DFT results

1. monoclinic hafnium oxide, B interstitial, total magnetic moment 0 μB for q = +3 and 1 μB for q = +2, metastable configuration at q = +2: DD-r2SCAN (remark: one charge is never the lowest (negative U); from an extrapolated curve; such values missed their lab check) lattice relaxation energy in charge state +2, starting from the relaxed structure of charge state +3 1.02 eV, S (q = +2, from the q = +3 geometry) 31